LDA run on Mo4SSe5Te2 (P3m1), P3m1 order with 15% unlike pairs (remark: doubtful: it includes the strain energy of another functional's geometry) finished: energy relative to the P3m1 order with 12% unlike pairs = 3.871 meV/atom